Relaxed structures from a DFT study of the reaction Ti-O + CH3OH → Ti-OCH3 + H-O of one molecule with one Ti-O bond in amorphous TiO2

They can include metastable forms, forms that only their symmetry keeps from distorting, and reference structures, such as a clean host or a free molecule. Many lattices were held, and may come from another functional. Learned potentials proposed many of the starting structures, and made any amorphous part.

A cell of the film after the gas was taken out (72 O and 36 Ti atoms), relaxed in r2SCAN+rVV10:
108
Lattice="10.7919 -0.0655 -0.2693 -0.0672 10.9667 -0.2822 -0.2748 -0.2858 10.7165" pbc="T T T"
O 9.591 9.6 -0.279
O 10.666 1.485 -0.161
Ti 3.366 6.771 -0.164
O 7.014 10.631 -0.067
Ti 7.462 3.659 -0.044
O 8.44 5.416 -0.021
Ti 3.171 10.081 0.092
O 1.383 6.551 0.234
Ti 6.587 6.654 0.203
O 1.538 10.698 0.175
O 5.984 4.923 0.332
Ti 4.366 3.475 0.419
O 6.145 2.425 0.49
O 2.72 2.583 0.645
Ti 10.605 10.821 0.589
O 5.145 7.648 0.775
Ti 1.026 2.901 0.909
O 4.394 0.439 0.97
O 10.292 6.097 1.514
O 8.223 3.495 1.637
O 9.092 0.66 1.714
O 3.295 6.576 1.738
O 7.55 6.949 1.825
O 3.154 9.244 1.759
Ti 7.307 10.732 1.871
Ti 8.738 5.35 2.038
O 1.608 4.397 2.068
Ti 1.543 6.302 2.169
O 4.568 3.722 2.279
O 5.843 9.711 2.415
Ti 4.787 8.299 2.542
O 0.377 10.153 2.544
O 0.345 2.313 2.599
Ti 9.065 2.17 2.904
O 8.317 9.518 2.916
O 7.191 1.305 3.116
O 9.815 4.065 3.182
O 1.339 7.795 3.214
Ti 2.176 9.55 3.369
Ti 1.021 3.827 3.74
Ti 7.759 7.694 3.721
Ti 10.03 9.883 3.789
O 8.307 5.857 3.893
O 5.762 7.34 3.86
Ti 4.43 3.824 4.01
O 9.744 8 4.042
O 9.904 0.857 4.142
O 0.936 5.655 4.107
O 3.649 8.582 4.125
O 2.822 0.253 4.157
O 3.722 5.56 4.301
O 2.603 3.085 4.444
O 4.872 2.019 4.649
O 8.424 2.731 4.723
O 6.04 4.295 4.91
O 0.956 9.45 4.936
Ti 6.722 1.769 5.027
Ti 9.363 4.615 5.023
Ti 0.621 7.353 5.016
Ti 4.141 6.996 5.197
Ti 3.045 1.464 5.401
O 7.585 8.341 5.42
O 0.14 3.494 5.546
O 7.045 0.136 5.74
Ti 10.391 1.744 5.744
O 10.183 6.169 5.795
O 2.338 7.179 5.842
O 9.628 10.27 5.775
O 1.283 1.056 6.258
Ti 7.908 9.832 6.444
O 8.384 4.607 6.531
O 6.518 2.563 6.714
Ti 6.493 4.524 6.668
O 4.869 5.843 6.737
O 4.079 0.733 6.786
Ti 0.725 10.203 6.945
O 4.291 8.195 7.025
O 3.546 3.327 7.167
Ti 9.031 6.699 7.24
O 0.539 8.248 7.228
O 9.626 2.095 7.313
O 7.146 6.345 7.376
O 2.506 9.792 7.393
Ti 4.513 10.135 7.533
Ti 2.266 7.86 7.683
O 6.328 9.196 7.731
O 8.755 8.431 7.77
Ti 4.985 2.197 7.883
Ti 5.746 7.346 8.002
Ti 3.821 4.851 8.162
O 2.445 6.064 8.246
O 5.655 4.008 8.4
O 8.301 -0.158 8.505
O 5.803 0.59 8.477
O 0.145 0.066 8.59
O 9.846 6.075 8.651
Ti 9.444 1.216 8.873
O 4.804 6.417 9.277
Ti 7.862 9.268 9.345
O 4.171 10.009 9.283
O 8.109 2.389 9.536
O 4.161 2.044 9.553
O 6.991 7.636 9.656
O 2.631 8.106 9.738
O 3.309 4.576 10.104
Ti 10.191 5.42 10.302
Ti 5.313 0.532 10.374
O -0.08 3.818 10.445

A cell of the film with the gas or its products, at a minimum along the reaction's path (1 C, 4 H, 73 O and 36 Ti atoms), relaxed in r2SCAN+rVV10:
114
Lattice="10.6624 0.0997 0.0212 0.0999 10.5433 0.1123 0.0217 0.1179 11.0755" pbc="T T T"
O 6.628 1.888 0.038
O 2.246 4.603 0.06
Ti 7.165 3.615 0.177
O 7.709 5.607 0.222
O 0.341 9.188 0.4
Ti 9.266 6.477 0.577
O 6.109 7.385 0.692
O 3.182 9.337 0.652
O 10.362 5.1 0.974
O 9.685 1.159 1.052
Ti 9.908 2.95 1.066
Ti 5.091 8.848 1.087
Ti 9.386 9.95 1.339
O 5.715 4.064 1.451
Ti 1.667 8.663 1.625
Ti 1.492 5.026 1.684
Ti 4.838 5.781 1.732
O 9.141 7.918 1.739
O 1.474 6.9 1.778
O 0.906 3.07 1.948
O 8.173 3.496 1.859
O 6.05 9.831 2.179
O 4.218 7.574 2.334
O 3.384 5.051 2.6
O 0.279 9.218 2.907
O 4.151 1.02 3.049
Ti 6.634 3.497 3.081
O 2.616 9.432 3.124
O 8.654 10.047 3.077
O 6.115 5.624 3.295
O 6.947 1.686 3.393
O 0.812 4.837 3.528
O 9.115 6.15 3.514
Ti 5.727 0.253 3.6
O 9.684 2.155 3.605
Ti 9.411 8.149 3.597
O 1.573 1.223 3.706
Ti 0.628 2.883 3.848
Ti 3.669 8.212 4.035
O 4.861 3.279 4.054
Ti 8.645 0.822 4.376
O 7.743 7.954 4.389
O 5.183 9.052 4.394
Ti 3.354 1.664 4.514
Ti 7.482 6.001 4.543
Ti 1.214 10.045 4.466
O 7.57 4.008 4.615
Ti 3.776 4.584 4.575
O 2.449 3.32 4.883
Ti 10.416 5.656 4.898
O 3.742 6.541 4.891
O 10.626 7.543 4.963
O 10.173 10.336 5.213
O 7.14 10.373 5.198
O 2.188 8.619 5.337
O 4.769 0.945 5.474
O 10.493 3.708 5.522
Ti 6.655 8.661 5.806
O 2.171 0.581 5.895
O 6.379 6.679 5.941
O 8.828 5.582 5.982
O 1.282 5.585 6.123
O 8.472 1.7 6.169
Ti 8.482 3.66 6.319
O 4.509 4.713 6.351
Ti 1.34 7.477 6.603
Ti 4.581 6.726 6.658
O 4.996 8.554 6.745
O 8.036 8.906 7.085
Ti 5.045 0.763 7.273
O 7.08 3.897 7.346
Ti 0.926 4.101 7.322
Ti 8.66 0.255 7.595
Ti 1.606 0.414 7.622
O 2.881 6.926 7.569
O 10.491 7.212 7.65
O 1.322 9.123 7.717
O 10.423 1.06 7.776
O 4.94 2.393 7.859
O 9.811 3.786 7.913
Ti 5.35 4.149 8.012
O 6.652 0.339 8.103
O 1.7 2.539 8.059
O 3.563 0.215 8.204
Ti 8.952 7.755 8.342
O 5.011 6.079 8.43
H 5.939 7.72 8.489
H 3.8 8.575 8.516
H 5.96 9.386 8.689
O 1.428 5 8.755
O 7.602 6.671 8.871
O 9.568 9.48 8.855
O 3.677 4.208 9.067
O 8.463 1.329 9.155
Ti 9.971 2.449 9.17
C 5.622 8.485 9.165
Ti 3.117 6.054 9.443
O 4.22 8.444 9.393
Ti 0.676 8.705 9.614
O 1.648 10.431 9.716
O 6.233 4.432 9.793
Ti 2.292 3.286 9.902
O 1.873 7.441 9.96
Ti 6.313 6.299 10.106
H 6.155 8.453 10.107
Ti 6.907 0.563 10.162
O 9.815 7.43 10.153
Ti 3.424 10.681 10.283
O 0.539 2.648 10.459
O 8.896 3.394 10.515
O 3.216 1.87 10.577
O 5.296 10.39 10.733
O 4.387 6.097 10.925
O 8.038 9.962 11.187

A cell of the film with the gas or its products, at a minimum along the reaction's path (1 C, 4 H, 73 O and 36 Ti atoms), relaxed in r2SCAN+rVV10:
114
Lattice="10.6624 0.0997 0.0212 0.0999 10.5433 0.1123 0.0217 0.1179 11.0755" pbc="T T T"
O 2.943 1.839 0.046
O 6.27 7.753 0.134
O 6.746 1.875 0.178
Ti 7.218 3.609 0.177
O 7.695 5.67 0.225
O 0.342 9.082 0.328
Ti 9.303 6.455 0.549
O 3.175 9.311 0.587
O 10.435 5.069 0.927
Ti 5.124 8.869 0.889
O 9.764 1.136 1.018
Ti 9.964 2.919 1.019
Ti 9.386 9.934 1.239
O 5.75 3.964 1.43
Ti 1.688 8.568 1.539
Ti 1.539 4.915 1.629
Ti 4.833 5.623 1.725
O 1.559 6.812 1.748
O 9.148 7.925 1.663
O 8.284 3.514 1.821
O 0.953 2.995 1.95
O 6.036 9.884 1.996
O 4.445 7.519 2.188
O 3.423 4.955 2.59
O 0.322 9.213 2.804
Ti 6.717 3.443 3.043
O 8.65 10.03 2.999
O 6.301 5.683 3.102
O 2.668 9.258 3.054
O 7.015 1.656 3.33
O 9.244 6.169 3.406
Ti 5.891 0.134 3.5
O 0.928 4.76 3.521
Ti 9.469 8.161 3.539
O 4.254 0.847 3.606
O 9.756 2.096 3.628
O 1.593 1.074 3.884
Ti 0.715 2.812 3.871
Ti 3.801 8.077 3.922
O 5.079 3.414 4.057
Ti 8.716 0.769 4.343
O 7.831 7.939 4.35
O 5.281 8.943 4.339
Ti 7.576 5.997 4.388
Ti 1.249 9.865 4.38
O 7.733 4.023 4.497
Ti 3.848 4.489 4.657
Ti 10.506 5.684 4.811
O 0.084 7.472 4.844
O 2.531 3.178 4.906
O 3.878 6.439 4.851
Ti 3.312 1.488 5
O 10.2 10.237 5.121
O 7.107 10.357 5.145
O 2.362 8.57 5.324
O 10.552 3.687 5.515
O 6.468 6.559 5.826
Ti 6.706 8.606 5.793
O 8.95 5.593 5.905
O 8.475 1.649 6.13
O 1.318 5.602 6.095
O 2.251 0.474 6.156
O 4.735 1.433 6.219
Ti 8.512 3.652 6.204
O 4.511 4.571 6.421
Ti 4.764 6.556 6.644
Ti 1.52 7.491 6.628
O 5.165 8.373 6.75
O 8.225 8.909 6.903
O 7.034 3.884 7.135
Ti 0.729 4.322 7.367
O 2.975 6.808 7.547
Ti 8.544 0.227 7.557
O 10.637 7.263 7.698
Ti 1.484 0.605 7.823
O 10.338 1.063 7.765
O 1.516 9.11 7.784
Ti 4.942 0.818 7.855
O 9.631 3.938 7.911
O 1.319 2.684 8.007
Ti 5.48 3.988 8.132
H 3.075 9.284 8.128
Ti 9.007 7.822 8.253
O 6.714 10.501 8.256
O 5.112 5.97 8.445
H 4.311 7.685 8.612
O 3.908 9.629 8.61
O 3.188 1.397 8.654
O 5.619 2.222 8.72
O 1.433 5.049 8.829
O 7.469 6.989 8.763
O 9.568 9.488 8.831
O 8.337 1.42 9.028
O 3.682 4.053 8.976
Ti 9.91 2.532 9.081
C 4.577 8.525 9.195
H 5.643 8.697 9.164
Ti 3.11 5.866 9.469
Ti 0.717 8.584 9.561
O 6.395 4.44 9.746
O 1.571 10.449 9.735
Ti 2.311 3.115 9.823
Ti 6.37 6.379 10.026
O 2.016 7.421 9.961
Ti 6.881 0.656 10.111
O 9.851 7.35 10.092
H 4.146 8.355 10.175
Ti 3.193 0.384 10.353
O 0.516 2.656 10.384
O 8.925 3.413 10.478
O 5.19 10.561 10.589
O 4.493 6.071 10.933
O 2.366 4.65 11.072
O 8.066 10.057 11.098

A cell of the film with the gas or its products, at a minimum along the reaction's path (1 C, 4 H, 73 O and 36 Ti atoms), relaxed in r2SCAN+rVV10:
114
Lattice="10.6624 0.0997 0.0212 0.0999 10.5433 0.1123 0.0217 0.1179 11.0755" pbc="T T T"
Ti 7.183 3.599 0.182
O 7.836 5.569 0.243
O 7.966 9.912 0.16
O 0.349 9.174 0.4
O 3.177 9.257 0.524
Ti 9.386 6.448 0.567
Ti 5.061 8.693 0.892
O 10.35 4.991 0.998
O 9.731 1.125 1.065
Ti 9.905 2.933 1.119
O 6.113 7.073 1.101
Ti 9.387 9.939 1.333
O 5.759 4.134 1.495
Ti 1.678 8.597 1.591
Ti 1.509 4.968 1.731
Ti 4.78 5.778 1.7
O 1.341 6.846 1.729
O 9.131 7.885 1.71
O 8.157 3.45 1.857
O 0.96 3.041 1.962
O 5.927 9.748 2.015
O 4.018 7.574 2.252
O 3.282 5.007 2.662
O 0.254 9.17 2.886
O 4.157 1.001 3.005
O 2.578 9.477 3.047
Ti 6.607 3.467 3.127
O 8.611 10.006 3.05
O 6.928 1.644 3.314
Ti 5.714 0.181 3.45
O 0.695 4.821 3.523
O 8.988 6.118 3.539
O 9.702 2.169 3.559
O 5.852 5.483 3.608
Ti 9.335 8.108 3.562
O 1.604 1.244 3.732
Ti 0.643 2.888 3.867
Ti 3.631 8.236 3.955
O 4.876 3.168 4.113
Ti 8.628 0.83 4.33
O 5.182 9.011 4.314
O 7.649 7.918 4.364
Ti 1.185 10.052 4.386
Ti 3.403 1.7 4.498
Ti 3.907 4.631 4.546
O 7.589 3.96 4.616
Ti 7.369 5.987 4.64
O 2.509 3.388 4.854
Ti 10.32 5.639 4.893
O 3.687 6.608 4.908
O 10.554 7.52 4.922
O 7.144 10.362 5.107
O 10.16 10.37 5.158
O 2.124 8.648 5.274
O 4.785 0.873 5.429
O 10.479 3.683 5.557
Ti 6.643 8.712 5.774
O 2.223 0.648 5.93
O 8.748 5.555 6.018
O 8.455 1.685 6.123
O 1.184 5.593 6.121
O 6.347 6.757 6.054
Ti 8.434 3.633 6.355
O 4.535 4.84 6.409
Ti 4.472 6.892 6.643
Ti 1.262 7.494 6.557
O 4.932 8.674 6.712
O 8.077 8.949 7.042
Ti 4.981 0.743 7.226
Ti 0.854 4.086 7.286
O 7.035 3.857 7.376
Ti 8.633 0.272 7.546
O 2.769 6.938 7.543
Ti 1.604 0.418 7.603
O 10.416 7.223 7.593
O 10.391 1.063 7.745
O 4.823 2.437 7.709
O 1.268 9.15 7.695
O 6.642 0.49 7.946
O 9.769 3.77 7.937
Ti 5.272 4.131 8.017
O 1.649 2.564 8.068
O 3.536 0.201 8.291
H 6.336 8.198 8.25
Ti 8.923 7.763 8.37
O 4.844 6.336 8.54
O 1.352 5.024 8.748
H 5.431 9.591 8.782
O 9.546 9.473 8.89
O 3.647 4.225 9.046
O 7.549 6.73 9.001
H 4.888 7.216 9.047
C 6.103 8.826 9.084
O 8.45 1.294 9.155
Ti 9.969 2.408 9.178
Ti 2.894 6.016 9.454
H 7.067 9.167 9.479
Ti 0.667 8.795 9.59
O 1.571 10.51 9.72
O 6.192 4.473 9.817
Ti 2.238 3.3 9.897
O 1.954 7.54 9.948
Ti 6.865 0.59 10.141
O 9.906 7.395 10.123
O 5.443 8.077 10.056
Ti 3.276 0.246 10.212
Ti 6.362 6.282 10.323
O 0.523 2.649 10.47
O 8.884 3.328 10.536
O 3.175 1.959 10.673
O 5.214 10.479 10.686
O 4.296 6.047 11.006
O 6.578 2.027 11.082
O 2.189 4.766 11.084

A cell of the film after the reaction (1 C, 4 H, 73 O and 36 Ti atoms), relaxed in r2SCAN+rVV10:
114
Lattice="10.6624 0.0997 0.0212 0.0999 10.5433 0.1123 0.0217 0.1179 11.0755" pbc="T T T"
O 6.617 1.883 0.169
Ti 7.087 3.629 0.176
O 7.757 5.642 0.169
O 0.331 9.168 0.486
O 3.077 9.313 0.516
Ti 9.312 6.467 0.555
Ti 4.91 8.654 0.766
O 10.329 5.027 0.971
O 6.021 7.067 1.029
O 9.643 1.156 1.077
Ti 9.826 2.973 1.06
Ti 9.347 9.948 1.347
O 5.709 4.162 1.479
Ti 1.48 4.975 1.734
O 9.1 7.88 1.742
Ti 1.705 8.568 1.699
O 5.824 9.846 1.68
O 1.301 6.832 1.776
O 8.143 3.509 1.857
O 0.869 3.029 1.956
Ti 4.91 5.864 1.996
O 3.961 7.603 2.231
O 3.282 4.984 2.582
O 0.239 9.211 2.924
Ti 6.576 3.4 3.083
O 8.467 9.977 3.07
O 6.919 1.618 3.249
O 2.595 9.376 3.174
Ti 6.096 10.49 3.38
O 0.782 4.793 3.539
O 5.876 5.574 3.53
O 9.047 6.083 3.531
O 9.679 2.077 3.647
Ti 9.416 8.097 3.588
O 4.341 0.485 3.738
O 1.632 1.188 3.716
Ti 0.652 2.816 3.842
O 4.792 3.123 3.95
O 5.621 8.66 3.92
Ti 3.802 8.317 4.169
Ti 8.64 0.783 4.404
Ti 3.765 4.502 4.477
Ti 1.209 10.036 4.463
O 7.524 3.954 4.581
O 7.882 7.897 4.572
Ti 7.482 5.973 4.667
Ti 3.386 1.594 4.818
O 3.644 6.53 4.755
O 2.429 3.28 4.871
Ti 10.378 5.592 4.879
O 10.642 7.462 4.919
O 6.981 10.384 5.135
O 10.116 10.289 5.191
O 2.111 8.619 5.373
O 10.436 3.672 5.516
Ti 6.537 8.667 5.684
O 2.133 0.556 5.942
O 8.747 5.524 6.003
O 6.321 6.718 5.979
O 1.216 5.558 6.148
O 4.628 8.542 6.09
O 4.603 1.626 6.186
O 8.345 1.625 6.159
Ti 8.36 3.571 6.315
O 4.418 4.69 6.281
Ti 4.411 6.627 6.519
Ti 1.275 7.461 6.616
O 7.993 8.931 7.036
O 6.912 3.837 7.251
Ti 0.751 4.12 7.328
O 10.369 7.227 7.544
Ti 8.498 0.201 7.614
O 2.876 6.839 7.599
Ti 1.436 0.402 7.666
Ti 4.989 0.942 7.771
O 10.286 1.08 7.762
O 1.252 9.123 7.769
O 9.624 3.743 7.891
O 1.565 2.605 8.04
H 6.342 6.284 7.999
H 5.77 8.351 8.035
Ti 5.234 4.078 8.129
O 5.369 6.081 8.187
Ti 8.872 7.803 8.32
O 6.707 10.664 8.286
O 3.288 0.476 8.354
H 4.151 7.97 8.731
O 5.276 2.353 8.761
O 1.137 5.006 8.814
C 5.063 8.552 8.829
H 4.728 9.565 8.763
O 3.53 4.327 8.895
O 7.516 6.768 8.888
O 9.489 9.508 8.879
O 8.304 1.346 9.165
Ti 9.83 2.429 9.164
Ti 2.798 6.069 9.6
Ti 0.556 8.829 9.691
Ti 2.109 3.361 9.84
O 1.4 10.592 9.76
O 6.114 4.52 9.854
O 1.826 7.587 9.966
O 5.715 8.319 10.039
O 9.816 7.455 10.124
Ti 6.795 0.563 10.224
Ti 3.104 0.387 10.276
Ti 6.246 6.406 10.265
O 0.429 2.698 10.435
O 8.805 3.394 10.514
O 5.045 10.636 10.477
O 4.238 6.323 10.671
O 3.012 2.085 10.769
O 2.197 4.82 11.064
O 8.025 9.981 11.193

A cell of the film with the gas or its products, at a minimum along the reaction's path (1 C, 4 H, 73 O and 36 Ti atoms), relaxed in r2SCAN+rVV10:
114
Lattice="10.7919 -0.0655 -0.2693 -0.0672 10.9667 -0.2822 -0.2748 -0.2858 10.7165" pbc="T T T"
O 9.605 9.709 -0.36
Ti 10.579 6.041 -0.317
O 10.675 1.598 -0.172
O 0.297 4.376 -0.09
O 7.009 10.411 -0.11
O 8.628 5.724 -0.002
Ti 3.484 6.959 -0.023
Ti 3.08 10.073 -0.005
O 1.458 10.714 0.085
Ti 7.125 3.17 0.245
Ti 6.724 6.626 0.177
O 2.625 2.63 0.261
O 6.174 4.867 0.361
O 1.532 6.743 0.418
Ti 4.083 3.667 0.487
Ti 10.603 10.86 0.605
O 5.215 7.68 0.735
O 4.152 0.549 0.815
Ti 0.991 3.008 0.88
O 6.59 1.597 1.09
O 10.434 6.196 1.615
O 3.14 9.238 1.645
O 9.12 0.757 1.692
O 8.218 3.544 1.686
O 7.56 7.052 1.78
Ti 8.816 5.42 1.909
O 3.451 6.653 1.895
Ti 7.342 -0.041 2.078
O 1.862 4.384 2.125
O 4.63 3.636 2.21
Ti 1.684 6.314 2.285
O 5.864 9.856 2.362
Ti 4.853 8.359 2.498
O 0.377 10.138 2.491
O 0.443 2.358 2.58
O 8.359 9.613 2.864
Ti 9.154 2.232 2.952
O 9.912 4.077 3.125
O 7.413 1.366 3.338
O 1.379 7.816 3.281
Ti 2.195 9.556 3.31
Ti 7.853 7.817 3.634
O 8.488 5.987 3.691
Ti 1.11 3.854 3.77
O 5.77 7.361 3.765
Ti 10.029 9.949 3.766
Ti 4.478 3.77 3.982
O 2.786 0.275 4.071
O 10.028 0.93 4.114
O 0.953 5.652 4.147
O 9.75 8.089 4.106
O 3.704 8.654 4.052
O 3.801 5.523 4.296
O 4.868 1.92 4.519
O 2.673 3.107 4.571
O 6.083 4.118 4.806
O 8.604 2.839 4.912
Ti 9.443 4.763 4.882
O 0.985 9.538 4.901
Ti 6.668 1.861 5.015
Ti 4.212 7.02 5.116
Ti 0.65 7.439 5.096
O 7.457 8.429 5.304
Ti 3.016 1.403 5.388
O 0.224 3.556 5.581
Ti 10.358 1.857 5.725
O 2.411 7.248 5.729
O 9.605 10.325 5.735
O 7.009 0.258 5.809
O 10.311 6.183 5.88
O 8.104 5.277 5.96
O 1.273 1.059 6.265
Ti 7.861 9.865 6.367
O 6.143 2.583 6.697
Ti 6.5 4.575 6.656
O 4.939 5.879 6.653
O 4.045 0.785 6.794
Ti 0.737 10.245 6.885
O 4.267 8.22 6.983
O 0.599 8.298 7.052
Ti 9.082 6.716 7.317
O 9.823 1.961 7.436
H 9.89 4.414 7.432
O 2.499 9.88 7.469
O 3.323 3.26 7.649
Ti 2.326 7.877 7.609
O 8.703 8.435 7.611
Ti 4.471 10.151 7.556
O 7.986 3.593 7.653
O 7.163 6.229 7.72
O 6.305 9.225 7.685
Ti 4.908 2.334 8.014
O 2.362 6.07 8.005
Ti 5.777 7.371 8.007
C 9.096 4.257 8.166
Ti 3.773 4.964 8.196
H 7.731 2.94 8.389
O 5.54 4.128 8.367
O 8.211 -0.166 8.453
O 5.595 0.64 8.592
O 0.082 -0.123 8.654
H 8.705 5.143 8.656
O 10.124 6.627 8.804
Ti 9.518 1.011 8.901
H 9.542 3.685 8.966
O 4.734 6.504 9.239
Ti 7.837 9.273 9.315
O 4.287 9.817 9.337
O 6.98 7.668 9.641
O 2.572 8.098 9.646
O 7.91 2.23 9.693
O 4.924 2.371 10.097
O 3.258 4.818 10.176
Ti 5.318 0.381 10.47

A cell of the film with the gas or its products, at a minimum along the reaction's path (1 C, 4 H, 73 O and 36 Ti atoms), relaxed in r2SCAN+rVV10:
114
Lattice="10.7919 -0.0655 -0.2693 -0.0672 10.9667 -0.2822 -0.2748 -0.2858 10.7165" pbc="T T T"
O 10.522 1.533 -0.264
Ti 10.306 5.862 -0.293
O 10.715 4.158 -0.208
O 9.586 9.521 -0.219
Ti 3.307 6.925 -0.064
O 6.923 10.328 -0.094
Ti 3.075 10.165 0.033
Ti 7.157 3.369 0.142
O 8.388 5.53 0.081
O 1.429 10.766 0.057
Ti 6.591 6.622 0.212
O 2.532 2.682 0.318
O 1.321 6.618 0.304
O 5.984 4.872 0.443
Ti 4.054 3.658 0.508
Ti 10.518 10.856 0.539
O 5.125 7.669 0.796
O 4.2 0.628 0.853
O 6.761 1.672 0.883
Ti 0.837 2.895 0.91
O 10.239 6.22 1.63
O 8.12 3.55 1.724
O 3.1 9.306 1.672
O 9.089 0.686 1.765
O 3.251 6.639 1.796
O 7.474 7.014 1.857
Ti 7.319 -0.078 2.064
O 1.64 4.374 2.129
Ti 8.667 5.404 2.053
Ti 1.499 6.298 2.221
O 4.5 3.677 2.28
O 5.771 9.887 2.374
Ti 4.789 8.427 2.512
O 0.344 10.222 2.513
O 0.309 2.31 2.608
O 8.249 9.593 2.899
Ti 9.032 2.25 2.987
O 9.825 4.121 3.154
O 1.305 7.819 3.241
O 7.25 1.276 3.303
Ti 2.113 9.611 3.315
Ti 7.753 7.773 3.733
Ti 9.921 9.976 3.721
Ti 0.997 3.846 3.806
O 8.265 5.914 3.92
O 5.733 7.474 3.863
Ti 4.408 3.89 4.045
O 9.723 8.087 4.022
O 2.907 0.259 4.064
O 3.604 8.639 4.054
O 0.931 5.652 4.177
O 9.842 0.985 4.276
O 3.683 5.632 4.279
O 4.916 2.089 4.646
O 8.204 2.991 4.609
O 2.615 3.146 4.567
O 5.937 4.479 4.929
O 0.952 9.548 4.911
Ti 9.288 4.605 4.998
Ti 0.584 7.419 5.03
Ti 6.712 1.725 5.087
Ti 4.121 7.097 5.134
Ti 3.071 1.439 5.362
O 7.567 8.445 5.416
O -0.016 3.42 5.555
O 9.604 10.22 5.707
O 6.827 0.071 5.825
O 10.151 6.223 5.796
O 2.32 7.302 5.808
Ti 10.304 1.644 5.999
O 1.377 1.044 6.115
Ti 7.902 9.897 6.476
O 8.408 4.638 6.625
O 6.399 2.696 6.707
Ti 6.487 4.679 6.657
O 4.803 5.967 6.738
O 4.098 0.858 6.836
Ti 0.757 10.298 6.801
O 8.736 1.624 6.888
O 4.264 8.324 6.998
O 7.111 6.497 7.203
Ti 9.031 6.73 7.242
O 0.535 8.363 7.186
H 1.306 3.912 7.332
O 3.584 3.362 7.508
O 2.461 9.942 7.456
Ti 4.505 10.238 7.547
H 9.826 3.858 7.743
Ti 2.259 7.962 7.66
O 8.769 8.457 7.76
O 6.33 9.25 7.784
O 10.399 3.079 7.916
Ti 5.114 2.4 7.983
Ti 5.727 7.435 7.978
O 0.028 0.6 8.11
O 2.41 6.158 8.141
Ti 3.855 5.059 8.206
C 1 3.502 8.29
O 5.73 4.247 8.373
H 1.524 2.573 8.499
O 5.719 0.687 8.579
O 8.311 -0.175 8.665
Ti 9.194 1.402 8.723
O 9.822 6.027 8.659
H 1.154 4.223 9.085
O 4.76 6.522 9.29
O 4.204 9.963 9.306
Ti 7.846 9.197 9.397
O 7.935 2.567 9.483
O 7.028 7.507 9.594
O 2.533 8.18 9.708
O 4.908 2.434 10.037
O 3.233 4.784 10.169
Ti 5.343 0.462 10.457

A cell of the film with the gas or its products, at a minimum along the reaction's path (1 C, 4 H, 73 O and 36 Ti atoms), relaxed in r2SCAN+rVV10:
114
Lattice="10.7919 -0.0655 -0.2693 -0.0672 10.9667 -0.2822 -0.2748 -0.2858 10.7165" pbc="T T T"
Ti 10.63 6.02 -0.339
O 9.618 9.633 -0.344
O 10.697 1.56 -0.183
O 7.052 10.39 -0.113
O 8.728 5.809 0.021
Ti 3.514 6.936 -0.036
Ti 3.093 10.038 -0.025
O 6.339 4.888 0.112
O 1.459 10.657 0.054
O 2.595 2.555 0.208
Ti 6.827 6.683 0.2
Ti 7.15 3.087 0.316
O 1.59 6.703 0.407
Ti 4.022 3.598 0.457
Ti 10.619 10.82 0.583
O 5.259 7.64 0.714
O 4.149 0.534 0.782
Ti 0.976 2.979 0.855
O 6.559 1.532 1.158
O 10.524 6.165 1.616
O 3.171 9.219 1.627
O 9.145 0.751 1.683
O 8.198 3.578 1.744
O 7.608 7.053 1.809
Ti 8.896 5.422 1.921
O 3.498 6.651 1.895
Ti 7.37 -0.069 2.089
O 4.731 3.664 2.124
O 1.925 4.345 2.087
Ti 1.735 6.285 2.283
O 5.913 9.798 2.356
Ti 4.88 8.305 2.497
O 0.409 10.132 2.48
O 0.47 2.338 2.565
O 8.419 9.602 2.858
Ti 9.204 2.21 2.952
O 9.973 4.061 3.113
O 1.4 7.795 3.272
Ti 2.228 9.531 3.299
O 7.474 1.331 3.372
Ti 1.172 3.83 3.749
O 8.588 6.002 3.679
Ti 7.909 7.838 3.65
O 5.789 7.311 3.769
Ti 10.086 9.951 3.776
Ti 4.572 3.727 3.919
O 3.727 8.616 4.034
O 2.817 0.253 4.064
O 10.072 0.93 4.113
O 1.019 5.621 4.132
O 9.775 8.1 4.153
O 3.846 5.464 4.259
O 4.924 1.877 4.432
O 2.738 3.077 4.535
O 6.191 4.046 4.715
O 8.668 2.855 4.917
Ti 9.513 4.756 4.873
O 1.025 9.527 4.891
Ti 6.697 1.907 4.999
Ti 4.237 6.956 5.093
Ti 0.693 7.431 5.092
O 7.445 8.494 5.272
Ti 3.021 1.387 5.376
O 0.291 3.546 5.565
Ti 10.375 1.874 5.731
O 2.434 7.213 5.736
O 9.633 10.337 5.74
O 7.061 0.336 5.877
O 8.148 5.35 5.907
O 10.379 6.163 5.879
O 1.3 1.057 6.263
Ti 7.873 9.897 6.372
O 5.957 2.64 6.648
Ti 6.612 4.56 6.639
O 4.882 5.849 6.637
O 4.043 0.773 6.798
Ti 0.718 10.278 6.923
O 4.27 8.235 6.955
O 0.616 8.31 7.046
Ti 9.103 6.686 7.295
O 9.822 1.994 7.429
H 9.781 4.39 7.486
O 2.507 9.878 7.53
O 7.863 3.588 7.588
Ti 2.324 7.897 7.604
O 8.718 8.411 7.597
Ti 4.473 10.126 7.561
O 3.313 3.262 7.652
O 7.13 6.234 7.665
O 6.32 9.22 7.662
Ti 4.875 2.277 8.007
O 2.261 6.055 8.009
Ti 5.751 7.373 7.976
Ti 3.676 5.003 8.124
C 8.927 4.216 8.168
O 5.511 4.165 8.423
O 8.229 -0.17 8.468
O 0.06 -0.081 8.649
O 5.593 0.621 8.597
H 8.566 5.125 8.657
O 10.15 6.559 8.764
Ti 9.432 1.113 8.919
H 9.34 3.65 8.994
O 4.66 6.521 9.167
Ti 7.878 9.256 9.299
H 5.833 4.405 9.352
O 4.342 9.758 9.35
O 6.977 7.653 9.61
O 2.573 8.076 9.635
O 7.968 2.133 9.852
O 4.954 2.357 10.11
O 3.294 4.79 10.165
Ti 5.34 0.336 10.477
O 0.009 4.051 10.591
